Simulation summary

clean Si(111)-2×2 with adatoms, reaction Si2H6(g) → SiH3* + SiH3* (dissociative adsorption; SiH3 goes to the Si adatom and SiH3 to the Si rest atom) at an adatom and the nearest rest atom (bare Si and bare Si), 1.54 nm² cell by RPBE//r2SCAN+rVV10 (remark: not checked against measurements) -> ΔE_ads before reaction (negative if bound) 0.19 eV, reaction energy relative to the separated reactants -1.48 eV
α-cristobalite SiO₂(101) with single silanols (one OH per surface Si) at 4.9 per nm², reaction O-Mg(C5H5)* + H2O → O-Mg(OH)* + CpH (co-reactant's ligand exchange; following O-H* + MgCp2 → O-Mg(C5H5)* + CpH; the grafted Mg is bonded to one O and one OH of the surface), 1.63 nm² surface cell by ωB97M-V//r2SCAN+rVV10 (remark: not checked against measurements) -> ΔE_ads before reaction (negative if bound) -0.99 eV, reaction energy from separated reactants to separated products -0.06 eV, ΔE_rxn from the separated reactants to the adsorbed products, prior to desorption -0.75 eV, energy cost of desorbing the gaseous product from the surface 0.69 eV
β-Si3N4(0001) with 6.0 NH2 and 6.0 NH per nm², etch step (*N)2(*NH)SnF + HF(g) → (*N)2SnF2···*NH2 (HF adding across the Sn-N back bond (to *NH); Sn in place of the reacting Si atom), 1.50 nm² cell by HSE06-D3(BJ)//r2SCAN+rVV10 with a CCSD(T) cluster correction (remark: not checked against measurements) -> energy of adsorption before reaction (negative = favourable) -0.71 eV, reaction energy from separated reactants to product -1.02 eV
H-precovered Si(001)-(2×1), reaction site excepted, with one C atom as the nearest non-bonded top-layer neighbour of like type, reaction SiHCl3(g) → SiHCl2* + Cl* (dissociative adsorption) at the two atoms of one dimer (bare Si and bare Si), 2.36 nm² surface cell by rev-vdW-DF2//r2SCAN+rVV10 (remark: not checked against measurements) -> ΔE_ads before reaction (negative if bound) -0.44 eV, reaction energy relative to the separated reactants -2.31 eV